[r2SCAN with HSE06 band edges] TiIr3–SiGe(110) interface (remark: this method failed its lab check): Schottky barrier Φ_n = 0.74 eV, Schottky barrier Φ_p = 0.29 eV
[r2SCAN+rVV10 with HSE06 band edges] hexagonal Pt2B(0001)/rhombohedral La2GeI2(0001) interface (remark: this method failed a lab check: a barrier's change between two metals on one substrate): Schottky barrier Φ_n = 0.01 eV, Schottky barrier Φ_p = 0.62 eV
[r2SCAN+rVV10 with HSE06 band edges] 1L-SnSe/Rh(110) (remark: the sheet didn't stay whole; this method failed a lab check: a barrier's change between two contacts, against spectra): Schottky barrier Φ_n = 0.647 eV, Schottky barrier Φ_p = 0.899 eV
[r2SCAN+rVV10 with HSE06 band edges] TiN(001)/ThO2(111): Schottky barrier Φ_n = 1.64 eV
[r2SCAN with HSE06 band edges] ScGe–c-BN(001) interface (remark: this method failed its lab check): Schottky barrier Φ_n = 3.54 eV, Schottky barrier Φ_p = 2.24 eV
[r2SCAN+rVV10 with HSE06 band edges] Fe(110) on Ga2O3(100) (β-gallia structure): Schottky barrier Φ_n = 0.33 eV
[r2SCAN with HSE06 band edges] Na–InAlP2(001) interface (remark: this method failed a lab check: a barrier's change between two contacts on one III–V crystal; this method failed a lab check: a barrier's change between two nitrides or other such compounds on Si or Ge): Schottky barrier Φ_n = 0.94 eV, Schottky barrier Φ_p = 1.29 eV
[r2SCAN with hybrid band edges] amorphous Ga0.5Si0.5O1.5N0.17 on 4H-SiC (remark: a learned potential made the glass; this method failed a lab check: barrier for electrons): conduction-edge offset (Ga0.5Si0.5O1.5N0.17 relative to 4H-SiC) = 0.661 eV
[r2SCAN+rVV10 with HSE06 band edges] trigonal TiTe2(0001)/trigonal MgBe2N2(0001) interface (remark: this method failed a lab check: a barrier's change between two metals on one substrate): Schottky barrier Φ_n = 4.77 eV, Schottky barrier Φ_p = 0.66 eV
[r2SCAN with HSE06 band edges] Cu2Sb–InGaAs2(001) interface (remark: this method failed its lab check): Schottky barrier Φ_n = -0.03 eV, Schottky barrier Φ_p = 0.55 eV
[r2SCAN+rVV10 with HSE06 band edges] Au(001)/Y2SiO5(−111): Schottky barrier Φ_n = 3.60 eV
[r2SCAN+rVV10 with HSE06 band edges] tetragonal NbAs(001)/cubic ZnAl2O4(100) interface (remark: this method failed a lab check: a barrier's change between two metals on one substrate): Schottky barrier Φ_n = 2.28 eV, Schottky barrier Φ_p = 3.76 eV
[r2SCAN+rVV10 with HSE06 band edges] Pd(001) on TiO2(101) (rutile structure): Schottky barrier Φ_n = 0.83 eV; vs observed: Pd on TiO2: Schottky barrier for electrons 0.67 eV (initial value in air, before hydrogen exposure)
[r2SCAN with HSE06 band edges] YGa2–Ge(110) interface (remark: this method failed its lab check): Schottky barrier Φ_n = 0.46 eV, Schottky barrier Φ_p = 0.19 eV
[r2SCAN with HSE06 band edges] LuSi–InGaP2(110) interface (remark: this method failed its lab check): Schottky barrier Φ_n = 0.73 eV, Schottky barrier Φ_p = 1.00 eV
[r2SCAN+rVV10 with HSE06 band edges] TiAl(101) on LaOBr(001) (matlockite structure): Schottky barrier Φ_n = 1.26 eV
[r2SCAN with HSE06 band edges] AuSb2–AlGaSb2(001) interface (remark: this method failed its lab check): Schottky barrier Φ_n = 0.54 eV, Schottky barrier Φ_p = 0.31 eV
[r2SCAN with HSE06 band edges] Os–CdS(000-1) interface (remark: this method failed a lab check: a barrier's change between two contacts on one III–V crystal; this method failed a lab check: a barrier's change between two nitrides or other such compounds on Si or Ge): Schottky barrier Φ_n = 0.59 eV, Schottky barrier Φ_p = 1.58 eV; vs observed: Os on CdS: Schottky barrier for electrons 0.53 eV (300 K, n-type; average where reported values spread)
[r2SCAN+rVV10 with HSE06 band edges] 1L-WSe2/Pd(110) (remark: this method failed a lab check: a barrier's change between two contacts, against spectra): Schottky barrier Φ_n = 1.062 eV, Schottky barrier Φ_p = 0.687 eV
[r2SCAN with HSE06 band edges] ZrCr2–c-BN(001) interface (remark: this method failed its lab check): Schottky barrier Φ_n = 3.28 eV, Schottky barrier Φ_p = 2.50 eV
[r2SCAN+rVV10 with HSE06 band edges] hexagonal LiPd(10-11)/trigonal MgI2(0001) interface (remark: this method failed a lab check: a barrier's change between two metals on one substrate): Schottky barrier Φ_n = 0.44 eV, Schottky barrier Φ_p = 3.69 eV
[r2SCAN+rVV10 with HSE06 band edges] tetragonal CuAl2(110)/antifluorite Li2O(111) interface (remark: this method failed a lab check: a barrier's change between two metals on one substrate): Schottky barrier Φ_n = 3.96 eV, Schottky barrier Φ_p = 2.71 eV
[r2SCAN+rVV10 with HSE06 band edges] hexagonal La(0001)/cubic GeTe(111) interface (remark: this method failed a lab check: a barrier's change between two metals on one substrate): Schottky barrier Φ_n = 0.23 eV, Schottky barrier Φ_p = 0.05 eV
[r2SCAN+rVV10 with HSE06 band edges] Pm-3m CoGa(110) on Pca21 HfO2(110) (remark: this method failed a lab check: a barrier's change between two metals on one substrate): Schottky barrier Φ_n = 2.58 eV, Schottky barrier Φ_p = 3.46 eV